Simulation summary

PBEsol on HSE06 geometries gives a complex of a vacancy on the Zn sublattice and substitutional Sn on the Zn site in ZnO (charge +1, spin 1/2, about C1 symmetry, nucleus: Zn with 4 O at 1.93 to 2.00 Å, 2.0 Å from the atom with the most spin) a ⁶⁷Zn quadrupolar coupling constant CQ of 12.7 MHz and an integrated spin magnetization in the atom's Voronoi volume of 0.014 electrons.

DD-PBE0 on HSE06 geometries predicts that substitutional Hg on the Ga site in ZnGaInO4 in P2/m (Ga and Zn ordered in rows, charge 0, spin 1/2, about Cs symmetry, nucleus: Zn with 5 O at 1.98 to 2.18 Å, 2.07 Å from the atom with the most spin, mean of 2 alike) has a ⁶⁷Zn quadrupolar coupling constant CQ of 15.6 MHz and an integrated spin magnetization in the atom's Voronoi volume of -0.001 electrons.